First-principles data

## amorphous Al2O3 with 7.2 OH per nm², reaction [C6H6N]* + Mo(C6H6)2 → [C6H6N]Mo(C6H6)* + C6H6 at a full inhibitor layer of aniline (bound by aniline + OH* → C6H6N* + H2O; 4.5 per nm²), less one molecule per cell,, 1.11 nm² cell
rev-vdW-DF2//r2SCAN+rVV10 results
remark: not checked against measurements; a structure isn't fully relaxed; from a constrained structure, not a true saddle; one patch of a glass that a learned potential made; the slab has a lower form; the true top may be higher
transition-state energy (relative to the separated reactants): 1.96 eV

## a-Si₃N₄ surface bearing 4.3 NH₂ groups and 4.3 NH groups per nm², reaction N-H* + Mo(NtBu)2(NMe2)2 → N-Mo(NtBu)2(NMe2)* + HNMe2 (Mo(NtBu)2(NMe2)2 = bis(tert-butylimido)bis(dimethylamido)molybdenum) at a full inhibitor layer of acetylacetone (enol) (bound by Hacac + NH2* → C5H7O2* + NH3; 3.4 per nm²), less one molecule per cell,, 1.16 nm² cell
ωB97M-V//r2SCAN+rVV10 results
remark: not checked against measurements; from a constrained structure, not a true saddle; its edge-sharing tetrahedra may be unusually reactive; one patch of a glass that a learned potential made; the slab has a lower form
transition-state energy (relative to the separated reactants): 2.29 eV
shift of the transition-state energy by the inhibitor (inhibited less uninhibited surface, each at its best site): 2.71 eV

## amorphous SiO₂ with 4.1 OH/nm², reaction O-H* + HfCp2Cl2 → O-Hf(C5H5)Cl2* + CpH (HfCp2Cl2 = dichlorobis(cyclopentadienyl)hafnium), 1.45 nm² cell
r2SCAN+rVV10 results
remark: this method missed its lab check on barriers; a higher saddle may lie on the way; one patch of a glass that a learned potential made; the slab has a lower form
transition-state energy (relative to the separated reactants): 0.07 eV

## bare W(110), reaction Ru(EtCp)(NC4H4) → Ru(EtCp)* + NC4H4* (Ru(EtCp)(NC4H4) = (ethylcyclopentadienyl)(pyrrolyl)ruthenium), 1.13 nm² cell
r2SCAN+rVV10 results
remark: this method missed its lab check on barriers; a higher saddle may lie on the way
transition-state energy (relative to the separated reactants): -4.17 eV